Calculated properties

According to r2SCAN+rVV10, La2CdSb4 (P-4m2, #115) has a net magnetization of 0.00 μ_B/atom. According to r2SCAN, Yb4Rh7As6 (Im-3m, #229) has a theoretical band gap of 0.00 eV.